Simulation summary

Compound; Case; Method; Remark; Mean position of the majority-spin Ta d resonance in the conduction band with respect to the valence band top [eV]; Bottom of the majority-spin Ta d level in the conduction band, above the valence band edge [eV]; top of the tantalum d level, majority spin, in the conduction band, above the valence band edge [eV]; Filling of the majority-spin Ta d level in the conduction band [%]; Tantalum share of the majority-spin Ta d band in the conduction band [%]
tantalum-doped α-Ga₂O₃, R-3c, with Ta substituting for 1.56% of the Ga atoms (6.5×10²⁰ /cm³); periodic array of neutral dopants, undoped r2SCAN lattice, site symmetry 1, no SOC; TASK on r2SCAN geometries; "not checked against measurements; another form is close in energy, and other methods may prefer it; dopant states pin the Fermi level, so the carrier count is an estimate"; 5.45; 5.37; 5.50; 0.0; 77